DFT results

| compound | symmetry | theory | zero-point energy by HSE06 [meV per atom] | lowest phonon among the waves that double the cell (negative if imaginary) by HSE06 [cm⁻¹] | top of the phonon spectrum by HSE06 [cm⁻¹] | root-mean-square displacement of Pt along one axis at 0 K by HSE06 [Å] | mean force constant of Pt by HSE06 [N/m] | root-mean-square displacement of Pt along one axis at 298 K by HSE06 [Å] |
|---|---|---|---|---|---|---|---|---|
| Ca3PtP2 | Pnma | HSE06, harmonic | 32.2 | 36 | 308 | 0.036 | 97 | 0.098 |